Calculated properties

With OFR2, we obtain for Mg substituting for Sn in Ca3Al4Sn2 (P31m) (1 in 6) an electronic density of states near the Fermi level (within about 0.4 eV) of 0.370 states/eV per atom.

Calculations on the (010) surface of Ba2SrAl2As4 (C2/m) (8.3 Å film) with GAM (remark: doubtful: it includes the strain energy of another functional's geometry) yield a surface formation energy of 0.64 J/m^2.